| compound | case | functional | remark | average bond length at the Sn sites [Å] | effective coordination number of Sn | average bond length at the Ti sites [Å] | effective coordination number of Ti |
|---|---|---|---|---|---|---|---|
| Sn-substituted brookite TiO2 (6 Sn replacing Ti per 8 formula units) | one quasi-random cell, stress-free, space group Pc | r²SCAN+rVV10 | not checked against measurements; the brookite cell's phonons weren't tested | 2.056 | 6 | 1.966 | 5.9 |
| Sn-substituted brookite TiO2 (7 Sn replacing Ti per 8 formula units) | single SQS, zero stress, space group P1 | r²SCAN+rVV10 | not checked against measurements; the brookite cell's phonons weren't tested | 2.058 | 6 | 1.970 | 5.9 |